Computed values

r²SCAN gives tetragonal Al₂Ni₃V (No. 123) a plasma frequency of 3.53 eV, an rms Fermi velocity ⟨v_F²⟩^(1/2) of 3.34 ×10⁵ m/s, a ρ0λ product of 14.4 ×10⁻¹⁶ Ω m², a ħω_p,min of 2.47 eV, a maximum plasma frequency of 3.96 eV and a figure of merit ρλ along the optimal transport axis of 11.6 ×10⁻¹⁶ Ω m². r2SCAN+U predicts that CaCuMg14O16 (Pmmm) has a copper 3d occupation number per atom of 9.2, a Cu 3d-band center vs. VBM (occupied states) of -3.70 eV, an oxygen 2p occupation number per atom of 5.5 and an O 2p-band center vs. VBM (occupied states) of -2.87 eV. HSE06 gives monoclinic Cr₂MnZnF₈ (No. 12) a largest sphere-integrated Mn moment magnitude of 4.22 μ_B and a largest sphere-integrated Cr moment magnitude of 3.13 μ_B. r2SCAN+U predicts that trigonal VSnMnF₆ (No. 163) has an average Mn Bader charge of 1.64 e, an average Sn Bader charge of 1.70 e, an average V Bader charge of 1.62 e and an average F Bader charge of -0.83 e. r2SCAN with spin–orbit coupling predicts that rhombohedral Cd₃SrBr₈ (No. 166) has a VB spin splitting of 0.00 meV, a coefficient α of the SOC-induced valence-band spin splitting of 0.00 eV Å, a spin splitting of the conduction band of 0.00 meV and a conduction-band spin-splitting coefficient α of 0.00 eV Å. HSE06 gives CaCu6Ge2 (P4/mmm) a theoretical band-gap energy of 0.00 eV. r2SCAN+rVV10 gives triclinic C₁₂H₁₄ClN₅O₄ (No. 2) an effective hole mass parallel to a of 9.0 m0. r²SCAN predicts that cubic Ru₄Y₃Ge₁₃ (No. 223) has a volume of 18.2 Å3/atom.